* monoclinic Li4HfCO6 (C2, monoclinic): r2SCAN+rVV10 (remark: doubtful) mh* (harmonic average over directions) 2.350 m_e
* cubic CaSO4 (F-43m, cubic), at 1 GPa: PBEsol+D3 (remark: doubtful) mh* (harmonic average over directions) 3.656 m_e
* tetragonal WTeO6 (P4mm, tetragonal): PBEsol (remark: doubtful) mh* (harmonic average over directions) 1.440 m_e
* rhombohedral Li2TaNbO6 (R3, rhombohedral): PBEsol mh* (harmonic average over directions) 1.908 m_e
* pretulite (ScPO4), +1.5% uniaxial strain along [110], other dimensions held: r2SCAN (remark: doubtful) mh* (harmonic average over directions) 2.581 m_e
* monoclinic WMoS2Se2 (Cm, monoclinic), -1.5% biaxial strain in the (100) plane: r2SCAN+D3(BJ) mh* (harmonic average over directions) 0.871 m_e, strain energy 7.489 meV/atom, mean in-plane stress (negative in compression) -4.131 GPa
* Al5P2As3 (Imm2): WC mh* (harmonic average over directions) 0.307 m_e
* trigonal TiSi3C4 (P3m1, trigonal), -3% uniaxial strain along [11-20]: LDA (remark: doubtful) mh* (harmonic average over directions) 0.799 m_e
* tetragonal ScNbO4 (P-4m2, tetragonal), at 4 GPa: PBE mh* (harmonic average over directions) 1.309 m_e
* In2Ga3Al3N8 (Pm), -1% biaxial strain in the (001) plane: mBJ mh* (harmonic average over directions) 0.844 m_e
* tetragonal MgHfO3 (I4/mcm, tetragonal): PBEsol (remark: doubtful) mh* (harmonic average over directions) 0.738 m_e
* monoclinic Ga3AlP3As (Cm, monoclinic), +3% biaxial strain in the (001) plane: PBE+D3(BJ) mh* (harmonic average over directions) 0.180 m_e